Q: What does r2SCAN+rVV10 give for Li2ZrF6(20-21) (P-31m)/GeAsSe(001) (Pnna)?
A: The ideal work of separation (W_sep) is 0.129 J m-2, the minimum atom–atom distance between film and substrate is 2.86 Å and the potential step due to the interface dipole is -0.0685 eV.

Task: estimate the r2SCAN+rVV10 result for F-43m ZnTe(110) on P-62m SrAs(10-10).
Answer: ideal work of separation (W_sep) 0.786 J m-2, minimum atom–atom distance between film and substrate 2.43 Å and potential step due to the interface dipole 1.14 eV

Q: What does r2SCAN+rVV10 give for ZnSe(110) (F-43m)/ZnAl2S4(110) (Fd-3m)?
A: The ideal work of separation (W_sep) is 0.489 J m-2, the minimum atom–atom distance between film and substrate is 2.32 Å and the potential step due to the interface dipole is 0.0828 eV.

Q: What does r2SCAN+rVV10 give for I41/amd TiO2(112) on Fd-3m Si(100)?
A: The ideal work of separation (W_sep) is 1.38 J m-2, the minimum atom–atom distance between film and substrate is 1.70 Å and the potential step due to the interface dipole is 0.128 eV.

Task: estimate the r2SCAN+rVV10 result for TaN(100) (Fm-3m)/Sr2TiO4(001) (I4/mmm) (remark: this method failed a lab check: work of separation).
Answer: ideal work of separation (W_sep) 1.07 J m-2

Q: What does r2SCAN+rVV10 give for MoS2(0001) (P6_3/mmc)/MoTe2(0001) (P6_3/mmc)?
A: The ideal work of separation (W_sep) is 0.326 J m-2, the minimum atom–atom distance between film and substrate is 3.64 Å and the potential step due to the interface dipole is 0.103 eV.

Q: What does r2SCAN+rVV10 give for CaMoO4(001) (I4_1/a)/TiO2(112) (I4_1/amd)?
A: The ideal work of separation (W_sep) is 1.45 J m-2, the minimum atom–atom distance between film and substrate is 2.16 Å and the potential step due to the interface dipole is -1.01 eV.

Task: estimate the r2SCAN+rVV10 result for R-3m RbDyO2(10-14) on Ia-3 Dy2O3(110).
Answer: ideal work of separation (W_sep) 1.36 J m-2, minimum atom–atom distance between film and substrate 2.25 Å and potential step due to the interface dipole -0.955 eV

Task: estimate the r2SCAN+rVV10 result for Cmcm ZrSi2(010) on F-43m ZnS(100), fit 2 (remark: this method failed a lab check: work of separation).
Answer: ideal work of separation (W_sep) 1.72 J m-2

Task: estimate the r2SCAN+rVV10 result for NiSb2(101) (Pnnm)/TeO3(12-32) (R-3c) (remark: this method failed a lab check: work of separation).
Answer: ideal work of separation (W_sep) 1.59 J m-2

Q: What does r2SCAN+rVV10 give for Na2S(110) (Fm-3m)/KCl(100) (Fm-3m)?
A: The ideal work of separation (W_sep) is 0.440 J m-2, the minimum atom–atom distance between film and substrate is 2.91 Å and the potential step due to the interface dipole is 0.859 eV.

Q: What does r2SCAN+rVV10 give for Rh(110) (Fm-3m)/Zr3Ge(100) (P4_2/n)?
A: The ideal work of separation (W_sep) is 5.46 J m-2, the minimum atom–atom distance between film and substrate is 2.45 Å and the CPD is 0.685 eV.

Task: estimate the r2SCAN+rVV10 result for MoS2(0001) (P6_3/mmc)/Ga2AsP(112) (P-4m2) [zincblende (110)].
Answer: ideal work of separation (W_sep) 0.264 J m-2, minimum atom–atom distance between film and substrate 3.45 Å and potential step due to the interface dipole 0.106 eV

Task: estimate the r2SCAN+rVV10 result for CdTe(110) (F-43m)/InI(010) (Cmcm).
Answer: ideal work of separation (W_sep) 0.230 J m-2, minimum atom–atom distance between film and substrate 2.95 Å and potential step due to the interface dipole 0.476 eV

Q: What does r2SCAN+rVV10 give for BaHI(001) (P4/nmm)/AlAs(110) (F-43m)?
A: The ideal work of separation (W_sep) is 0.166 J m-2, the minimum atom–atom distance between film and substrate is 3.62 Å and the potential step due to the interface dipole is -0.110 eV.

Task: estimate the r2SCAN+rVV10 result for MgAl2O4(111) (Fd-3m)/WSe2(0001) (P6_3/mmc).
Answer: ideal work of separation (W_sep) 0.742 J m-2, minimum atom–atom distance between film and substrate 2.41 Å and potential step due to the interface dipole -0.305 eV

Q: What does r2SCAN+rVV10 give for Cs(111) (Im-3m)/ThIr5(0001) (P6/mmm)?
A: The ideal work of separation (W_sep) is 1.82 J m-2, the minimum atom–atom distance between film and substrate is 3.45 Å and the CPD is -3.50 eV.

Task: estimate the r2SCAN+rVV10 result for TiIr3(110) (Pm-3m)/ZnF2(110) (P4_2/mnm) (remark: this method failed a lab check: work of separation).
Answer: ideal work of separation (W_sep) 1.19 J m-2

Q: What does r2SCAN+rVV10 give for Fd-3m MgSc2S4(100) on R-3m RbLaO2(10-14)?
A: The ideal work of separation (W_sep) is 1.03 J m-2, the minimum atom–atom distance between film and substrate is 1.83 Å and the potential step due to the interface dipole is 1.96 eV.

Q: What does r2SCAN+rVV10 give for W(110) (Im-3m)/WC(10-10) (P-6m2), coincidence cell 3?
A: The ideal work of separation (W_sep) is 6.05 J m-2, the minimum atom–atom distance between film and substrate is 1.99 Å and the CPD is -0.408 eV.

Q: What does r2SCAN+rVV10 give for LaSe(100) (Fm-3m)/Ti5Si4(001) (P4_12_12)?
A: The ideal work of separation (W_sep) is 1.57 J m-2, the minimum atom–atom distance between film and substrate is 2.60 Å and the CPD is -1.20 eV.

Q: What does r2SCAN+rVV10 give for I4/mcm Ta2Ni(110) on P-31m CaSb2O6(11-20) (remark: this method failed a lab check: work of separation)?
A: The ideal work of separation (W_sep) is 5.25 J m-2.

Task: estimate the r2SCAN+rVV10 result for MgBr2(0001) (P-3m1)/Bi2Se3(0001) (R-3m).
Answer: ideal work of separation (W_sep) 0.194 J m-2, minimum atom–atom distance between film and substrate 3.56 Å and potential step due to the interface dipole -0.0729 eV

Task: estimate the r2SCAN+rVV10 result for Ag(111) (Fm-3m)/TiAl(101) (P4/mmm).
Answer: ideal work of separation (W_sep) 2.83 J m-2, minimum atom–atom distance between film and substrate 2.78 Å and CPD 0.208 eV

Q: What does r2SCAN+rVV10 give for Pt(111) (Fm-3m)/VH2(111) (Fm-3m)?
A: The ideal work of separation (W_sep) is 3.29 J m-2, the minimum atom–atom distance between film and substrate is 1.84 Å and the CPD is 1.24 eV.

Task: estimate the r2SCAN+rVV10 result for RbMnF3(111) (Pm-3m)/Be2C(111) (Fm-3m).
Answer: ideal work of separation (W_sep) 0.915 J m-2, minimum atom–atom distance between film and substrate 1.52 Å and potential step due to the interface dipole 0.909 eV

Q: What does r2SCAN+rVV10 give for KMgF3(110) (Pm-3m)/La2TiO5(100) (Pnma), coincidence cell 3?
A: The ideal work of separation (W_sep) is 1.50 J m-2, the minimum atom–atom distance between film and substrate is 2.06 Å and the potential step due to the interface dipole is 0.904 eV.

Q: What does r2SCAN+rVV10 give for RuO2(101) (P4_2/mnm)/Ta2Te3(20-1) (C2/m)?
A: The ideal work of separation (W_sep) is 0.444 J m-2, the minimum atom–atom distance between film and substrate is 2.75 Å and the CPD is 0.496 eV.

Q: What does r2SCAN+rVV10 give for Fm-3m SrO(100) on Pnma CsPbBr3(010)?
A: The ideal work of separation (W_sep) is 0.579 J m-2, the minimum atom–atom distance between film and substrate is 2.24 Å and the potential step due to the interface dipole is -1.69 eV.

Q: What does r2SCAN+rVV10 give for Cu3Al(001) (Pmmn)/AlGaN2(010) (Pmc2_1) [wurtzite (10-10)] (remark: this method failed a lab check: work of separation)?
A: The ideal work of separation (W_sep) is 2.18 J m-2.

Q: What does r2SCAN+rVV10 give for Fm-3m LiCl(100) on Immm Li2PdO2(001)?
A: The ideal work of separation (W_sep) is 0.391 J m-2, the minimum atom–atom distance between film and substrate is 1.92 Å and the potential step due to the interface dipole is 0.282 eV.

Task: estimate the r2SCAN+rVV10 result for NaCl(100) (Fm-3m)/SrN2O6(100) (Pa-3).
Answer: ideal work of separation (W_sep) 0.184 J m-2, minimum atom–atom distance between film and substrate 2.57 Å and potential step due to the interface dipole 0.210 eV